crystal, case, functional, remark, result
"Se-for-P substitution at the TiN/InP interface, TiN(001) ∥ InP(001)", 1.43×10¹⁴ cm⁻², DFT (r2SCAN), the Fermi level reaches a band edge; a lone dopant may differ; an idealized interface; this method failed its lab check on Si and Ge, electron barrier 0.26 eV; hole barrier 0.77 eV
ScSb–Si(110) interface, -, r2SCAN with HSE06 band edges, this method failed its lab check, electron barrier 0.42 eV; hole barrier 0.70 eV
Ta2C on AlGaN2(10-10), -, r2SCAN with HSE06 band edges, this method failed its lab check, electron barrier 1.43 eV; hole barrier 2.76 eV
LuSi–ZnO(0001) interface, -, r2SCAN with HSE06 band edges, this method failed its lab check, electron barrier -0.95 eV; hole barrier 3.45 eV
ScGa–AlAs(001) interface, -, r2SCAN with HSE06 band edges, this method failed its lab check, electron barrier 0.30 eV; hole barrier 1.70 eV
P4bm Ba2TiSi2O8(100) contacted by Fm-3m Pt(111), -, r2SCAN+rVV10 with HSE06 band edges, this method failed a lab check: a barrier's change between two metals on one substrate, electron barrier 2.16 eV; hole barrier 3.70 eV
amorphous Sm0.6Hf0.4O1.7 on 4H-SiC, -, r2SCAN with hybrid band edges, a learned potential made the glass; this method failed a lab check: barrier for electrons; 4f levels left out, electron barrier 0.458 eV
NiGa–α-Ga2O3(0001) interface, -, r2SCAN with HSE06 band edges, this method failed its lab check, electron barrier 0.74 eV; hole barrier 3.88 eV
Ti2AlC–4H-SiC(000-1) interface, -, r2SCAN with HSE06 band edges, this method failed its lab check, electron barrier 0.64 eV; hole barrier 2.49 eV
monolayer GaTe on Pb(111), -, r2SCAN+rVV10 with HSE06 band edges, "this method failed a lab check: a barrier's change between two contacts, against spectra", electron barrier 0.43 eV; hole barrier 1.692 eV
Ia-3d Y3Al5O12(100) contacted by Pm-3n Nb3Pt(100), -, r2SCAN+rVV10 with HSE06 band edges, this method failed a lab check: a barrier's change between two metals on one substrate, electron barrier 1.76 eV; hole barrier 4.49 eV
P6_3mc ZnO(11-20) contacted by Pnma IrGe(001), -, r2SCAN+rVV10 with HSE06 band edges, this method failed a lab check: a barrier's change between two metals on one substrate, electron barrier 0.25 eV; hole barrier 2.27 eV
NbC–H-terminated diamond(111) interface, -, r2SCAN with HSE06 band edges, this method failed its lab check, electron barrier 4.58 eV; hole barrier 0.72 eV
CuS–3C-SiC(001) interface, -, r2SCAN with HSE06 band edges, this method failed its lab check, electron barrier -0.16 eV; hole barrier 2.38 eV
a-Hf0.6Ta0.4O2.2/4H-SiC interface, -, r2SCAN with hybrid band edges, a learned potential made the glass; this method failed a lab check: barrier for electrons, electron barrier 0.605 eV
P6_3/m Si3N4(10-10) contacted by P6_3/mmc Ru(0001), -, r2SCAN+rVV10 with HSE06 band edges, this method failed a lab check: a barrier's change between two metals on one substrate, electron barrier 3.64 eV; hole barrier 2.15 eV